Computed values

- Zn_2/β-Si₃N₄(101̄0), NH₂ density 4.5 nm⁻², NH density 4.5 nm⁻², unreacted with the surface: PBEsol (remark: the same calculation in r2SCAN+rVV10 missed its lab check) energy of the heaped or upright form less the flat-lying form 0.09 eV
- a 5-atom W cluster on bare rutile TiO2(110), unreacted with the surface: rev-vdW-DF2 (remark: the same calculation in r2SCAN+rVV10 missed its lab check; depends on the slab's thickness; the flat form isn't level) energy of the heaped or upright form less the flat-lying form -1.86 eV
- 4-atom Nb cluster on TiN(111) terminated by a complete O layer at the positions of the next N layer, unreacted with the surface: RPBE (remark: the same calculation in r2SCAN+rVV10 missed its lab check; rests on an intact structure that is metastable against reacting with the surface; an idealized termination; the flat form isn't level) energy of the heaped or upright form less the flat-lying form -1.18 eV